{"formula": "In₂Ga₄NP₄As", "sg": "P1", "case": "+1% biaxial strain parallel to (100)", "xc": "GGA-PBEsol", "remark": "without LO-TO splitting", "highest-frequency Γ mode without LO–TO splitting [cm-1]": 525}
{"formula": "Au2AgZn", "sg": "P4/mmm", "case": "at 6 GPa", "xc": "HISS", "remark": "without LO-TO splitting", "highest-frequency Γ mode without LO–TO splitting [cm-1]": 187}